Computed values

DFT (PBEsol) predicts that a cell of 16 MgO formula units in the NaCl structure with 1 Ca substituting for Mg (stress-free, space group Im-3m, pseudocubic axes a ≤ b ≤ c) (remark: the same calculation in PBEsol on the r2SCAN+rVV10 structure missed its lab check) has an electronic contribution to the permittivity along a of 3.26, an ε∞ (E ∥ b) of 3.26 and a high-frequency relative permittivity parallel to the c axis of 3.26.